With r2SCAN+rVV10, we obtain for copper chromium selenophosphate (space group C2/c, no. 15) an atomic volume of 22.2 A^3/atom.

With r2SCAN+rVV10, we obtain for La3SnO6 (space group R-3, no. 148) an atomic volume of 17.4 A^3/atom.

With DFT-HSE06, we obtain for KAs (space group P212121, no. 19) a calculated direct band gap of 1.34 eV and a calculated SOC-corrected band gap of 1.33 eV.

With G0W0 from r2SCAN (with r2SCAN's spin-orbit coupling added), we obtain for La4Bi2O9 (space group P1, no. 1) a calculated direct bandgap Eg,dir (G0W0 with SOC) of 4.20 eV and a lowest direct bandgap relative to the fundamental bandgap (one-shot GW with spin-orbit interaction) of 0.18 eV.

Calculations on a (11-24)-oriented ZrBeB surface (space group P63/mmc, no. 194) with DFT-r2SCAN yield an electron work function of 3.93 eV.

Calculations on Th3P4-type Ce3S4 with DFT-r2SCAN yield an atomic volume of 23.4 A^3/atom.

With DFT-r2SCAN, we obtain for a (212)-oriented Ta2WSn surface (space group P42/mmc, no. 131) an electron work function of 4.15 eV.

With r2SCAN+U, we obtain for nickel germanate (space group Fd-3m, no. 227) a G of 91 GPa and an elastic modulus of 239 GPa.

Calculations on Zn4TeS3 (space group P-43m, no. 215) with HSE06+D3 yield a formation energy per atom of -0.80 eV atom⁻¹.

Calculations on LaSnO (space group P-3m1, no. 164) with DFT-HSE06 yield a crystal density of 6.39 g cm⁻³ and an energy relative to competing phases of 238 meV/atom.

Calculations on Ba3Sn2O7 (space group I4/mmm, no. 139) with r2SCAN+rVV10, averaged at 300 K yield an average effective mass of holes of 3.25 m0.

Calculations on a (100)-oriented Zr7N8 surface (space group Fm-3m, no. 225) with DFT-r2SCAN (remark: on the Zr3N4 side of (100), next to N and Zr) yield a r2SCAN activation energy for H2 dissociation from the gas phase of 0.322 eV, an activation barrier Ea for H2(ads) dissociation calculated with the r2SCAN functional of 0.46 eV, a r²SCAN transition state energy for dissociative chemisorption of H2 of 0.32 eV and an adsorption energy ΔE_ads of H2 dissociated into neighboring fragments, calculated with r2SCAN of -0.43 eV.

Calculations on a (001)-oriented Ge8Se7S surface (space group P-1, no. 2) with r2SCAN+rVV10 yield an ionization energy of 5.04 eV.

Calculations on Ba4ZnO (space group Cmcm, no. 63) with DFT-r2SCAN yield a maximum local magnetic moment of 0.23 μB, a magnetisation μ0M of 0.00 T, an abs((N_↑ − N_↓)/(N_↑ + N_↓)) at EF of 0.00 % and a ferromagnetic stabilization energy relative to the lowest competing magnetic order of -11 meV per magnetic atom.

With DFT-r2SCAN, we obtain for Ba2Ti3O8 (space group C2/m, no. 12) a formation energy per atom of -3.32 eV atom⁻¹.

Calculations on a (001)-oriented Sc3N2 surface (space group C2/m, no. 12) with DFT-r2SCAN yield a surface formation energy of 1.74 J/m2.